When 4H-Ge [P63/mmc] (-2% biaxial strain in the (0001) plane) is calculated with r2SCAN meta-GGA, the lowest zone-center optical phonon frequency (negative if imaginary) is 51.50 cm⁻¹.
We ran SevenNet-l3i5+D3(BJ) (machine-learned potential) on GaInS3 [R3c, #161] (under biaxial strain of +3% in the (0001) plane) and found that its lowest zone-center optical phonon frequency (negative if imaginary) is 44.07 cm⁻¹.
When rhombohedral elemental bismuth ([0001]–[11-20] shear strain: +3%) is calculated with DFT (PBE), the mean distance to the closest neighbouring atom is 3.090 Å, the smallest first-neighbour distance of bismuth is 3.090 Å and the longest Bi bond length in the first coordination shell is 3.132 Å.
We ran r2SCAN meta-GGA on table salt (NaCl) and found that its formation energy is -2.09 eV/atom. Experimentally, NaCl (Fm-3m) has a formation enthalpy of -411.15 kJ/mol (halite, 298 K).